First-principles data

rev-vdW-DF2 run on the reaction Ti(CH3)Cl3* → TiCl3* + CH3* on Al-terminated γ-TiAl(110) precovered with 8.8 H per nm², 1.37 nm² cell finished: Ti-C distance in the transition state (breaking bond) = 3.63 Å, magnitude of the transition state's imaginary frequency (rigid slab) = 68 cm-1, net Bader charge on the adsorbate in the transition state = -1.87 e, zero-point correction to the forward barrier = -0.05 eV
rev-vdW-DF2 run on step Ti(c-CCHCHCHCHCH)(C₆H₆)(ad) → Ti(C₆H₆)(ad) + c-CCHCHCHCHCH(ad) at the Si/Ti-terminated (0001) face of Ti₅Si₃ (remark: the program warned about an electronic state; a much lower path may exist) finished: Ti-C distance in the transition state (breaking bond) = 2.53 Å, magnitude of the transition state's imaginary frequency (rigid slab) = 21 cm-1, zero-point correction to the forward barrier = 0.11 eV